Calculations on a C atom (bonded to 3 H and C; one of 3 alike) of intact adsorbed Y(MeCp)3 on (101) face of alpha-cristobalite SiO2 carrying 4.9 hydroxyls per square nanometre as single silanols (surface coverage 0.61 nm⁻²) with HSE06 ΔSCF on r2SCAN+rVV10 geometries (remark: its lab check passed, but had no case like this) yield a core-level C 1s binding energy (from the vacuum level of the adsorbate-free surface, calibrated to one measured line) of 290.11 eV.